First-principles data

[transition-state theory on rev-vdW-DF2//r2SCAN+rVV10] clean W(110), reaction Ru(EtCp)2 → C14H17Ru* + H* (by C-H scission; Ru(EtCp)2 = bis(ethylcyclopentadienyl)ruthenium) at a full inhibitor layer of aniline (bound by aniline → C6H6N* + ½ H2; 2.0 per nm²), 1.48 nm² cell, gas at 10 Pa (remark: not checked against measurements; with estimated vibrations): Arrhenius activation energy of the reaction from the adsorbed state at 250 °C = 0.30 eV, log10(k/s⁻¹) from the adsorbed state at 250 °C = 9.7, log10 of the rate constant of the reverse reaction in s⁻¹ at 250 °C = 5.1, log10 of the reaction probability per impingement at T = 250 °C = -0.6